CoAgAl in I4mm was studied in DFT (PBEsol), where its elastic-constant Debye temperature TD equals 397.6 K.
Within r2SCAN meta-GGA, the (11-20) surface of SrMg2F6 in P-31m (10.5 Å film) is found to have an electron affinity χ of 1.82 eV.
Within DFT-LDA, a neutral Y vacancy in YSc2In3N6 in P4/mmm (48-atom cell) is found to have a computed largest energy gap near the Fermi level of 0.609 eV and a computed HOMO-LUMO energy gap ΔEHL of 0.000 eV.
a Fe2Al(0001) slab in P-3m1 (t_film = 7.6 Å) was studied in r2SCAN meta-GGA, where its electronic density of states near the Fermi level (within about 0.2 eV) equals 0.614 states/eV per atom, its degree of spin polarisation around EF equals -48.91 %, its highest spin magnetic moment among all atomic sites equals 2.816 Bohr magnetons and its μ_orb of the most magnetic element equals 0.051 Bohr magnetons.
an ordered Mg0.4Cd0.6S0.6Te0.4(11-20) slab in R3m (t_film = 6.4 Å) was studied in WC, where its computed bandgap equals 1.95 eV.
Within PET-MAD-S 1.6 (machine-learned potential), Ba2SnPb3Te6 in Cm is found to have a volume of 37.3 A^3/atom.
A neutral Co vacancy in TiCoSi in P4/nmm (24-atom cell) was studied in HSEsol, where its electronic density of states near the Fermi level (within about 0.4 eV) equals 0.445 states/eV per atom.
Mn2Pd4MgBi in C2/m was studied in r2SCAN meta-GGA, where its electronic density of states near the Fermi level (within about 0.4 eV) equals 0.364 states/eV per atom, its degree of spin polarisation around EF equals -6.76 % and its highest spin magnetic moment among all atomic sites equals 4.311 Bohr magnetons.
Within r2SCAN+rVV10, TiMnFeAl in F-43m (remark: doubtful) is found to have an electronic density of states near the Fermi level (within about 0.4 eV) of 0.560 states/eV per atom, a degree of spin polarisation around EF of -7.62 % and a highest spin magnetic moment among all atomic sites of 3.313 Bohr magnetons.
A neutral Ar interstitial in ZnNbF6 in P312 (24-atom cell) was studied in HSE06 hybrid DFT (remark: doubtful: the run may have ended in a false, metastable or unconverged electronic or spin state), where its electronic density of states near the Fermi level (within about 0.4 eV) equals 0.283 states/eV per atom.
CoPt4 in R-3m was studied in DFT (PBEsol), where its elastic stiffness c13 equals 184.5 GPa, its elastic stiffness c33 equals 407.4 GPa, its elastic stiffness c44 equals 58.38 GPa, its highest spin magnetic moment among all atomic sites equals 1.976 Bohr magnetons, its ν (Hill average) equals 0.352 and its longitudinal sound velocity vl (polycrystalline) equals 4.487 km s⁻¹.
Within HSE06 hybrid DFT, the neutral H interstitial in ZnO (zinc(II) oxide) in R3m (32-atom supercell) is found to have a computed largest energy gap near the Fermi level of 2.081 eV and a computed HOMO-LUMO energy gap ΔEHL of 0.000 eV. Measurements on undoped ZnO (hexagonal, P63mc) find a band gap of 3.3 eV.